DFT results

At the transition-state theory on rev-vdW-DF2//r2SCAN+rVV10 (no better than guessing on published processes) level, the initial uptake of bis(cyclopentadienyl)ruthenium after the inhibitor trimethoxy(propyl)silane (100 Pa; a layer with a one-molecule gap in each cell wherever it stays) on pristine Ru(0001) against a methylated amorphous SiO$_{2}$ model of SiOCH bearing 2.8 Si-CH$_{3}$ and 1.4 OH groups per nm² (precursor at 10 Pa) (remark: this method missed its lab check on sticking probabilities; first steps on ideal surfaces, not a film's selectivity; one patch of a glass that a learned potential made; the slab may have a lower form; this approach missed its lab check on selectivity; uptake on Ru(0001) is rough; uptake on SiOCH may be too low) shows a log10 of the relative uptake rate on Ru(0001) versus SiOCH at 150 °C of 19.2, a log10 of the relative uptake rate on Ru(0001) versus SiOCH at 250 °C of 14.6 and a log10 of the relative uptake rate on Ru(0001) versus SiOCH at 350 °C of 11.7.